| formula | space group | theory | result |
|---|---|---|---|
| Zr4Ni8AlGaSb2 | No. 12 | PBEsol+DMFT | maximum long-time d-shell magnetic moment in the paramagnetic phase 0.068 μ_B; max. instantaneous d moment 1.027 μ_B; mass enhancement m*/m 1.181 |
| W3Se2Te4 | No. 156 | r2SCAN+rVV10 | unit-cell parameter a 3.451 Å; c-axis lattice parameter 21.49 Å |